DFT results

## trigonal TlOs(PO₄)₂ (No. 147)
HSE06 results
theoretical least direct gap: 2.45 eV
density: 5.34 g/cm³

## monoclinic CoVO₃F (No. 11)
r²SCAN+U results
density: 4.00 g/cm³

## monoclinic TiCl₂ (No. 15)
r²SCAN+U+rVV10 results
net magnetic moment: 0.00 μB/atom

## tetragonal ThPt₂B₂C (No. 139)
r2SCAN results
volume: 13.3 Å³/atom

## trigonal VN₂H₂ (No. 164)
r2SCAN results
remark: the magnetic order is undecided
largest atomic moment: 0.88 μB
magnetisation: 0.29 T
lead of parallel spins over the best other order: 1 meV per magnetic atom

## double perovskite Sr₂ErRuO₆
PBE results
formation energy: -2.47 eV/atom

## monoclinic TaTe₂ (No. 12)
r²SCAN+rVV10 results
net magnetic moment: 0.00 μB/atom

## Ta4NiP (I422)
r2SCAN results
formation energy: -0.62 eV/atom

## rhombohedral LiMnF₃ (No. 161)
PBE results
net magnetic moment: 0.00 μB/atom

## triclinic BaHfSiO₅ (No. 2)
r2SCAN results
density: 6.48 g/cm³
cohesive energy: 6.83 eV/atom

## rhombohedral PbSiO₃ (No. 148)
r²SCAN+rVV10 results
density: 6.67 g/cm³
energy above competing phases: 87 meV/atom
cohesive energy: 5.61 eV/atom
experiment: PbSiO3 (monoclinic, P2/c): density 6.49 g/cm³ (293 K)

## orthorhombic LiCrCl₂F (No. 47)
r²SCAN+U results
volume: 17.0 Å³/atom